Computed values

MACE-MPA-0 (machine-learned potential) predicts that In4AuSb2As3 (Imm2) has a Hill shear modulus of 17.05 GPa, a VRH-averaged elastic modulus E of 45.76 GPa, an ω_max(Γ) of the simulation cell of 206.0 cm^-1, an In₄AuSb₅–In₄AuAs₅ mixing energy (Imm2 endmembers as reference) of -7.065 meV/atom, a Hill-averaged Poisson ratio of 0.342 and a speed of sound (longitudinal, polycrystalline) of 3.436 km/s.